Computed values

Task: estimate the r²SCAN on r²SCAN+rVV10 geometries result for a surface Mo atom (bonded to 10 Mo, and to Cl of the adsorbate; level with the adsorbate-free surface's top heavy atom; one of 4 alike) beside reacted SiCl2 (split into Si (on Mo) and 2 × Cl (on Mo)) on Mo(110) (clean surface) (adsorption density 0.89 nm⁻²) (remark: other products may be lower).
Answer: Bader charge of Mo (ground state) 0.14 e, Bader charge of Mo (with the core hole, counting its charge) -0.29 e and range of the initial-state Mo 3d5/2 shifts over the like atoms (highest less lowest) 0.08 eV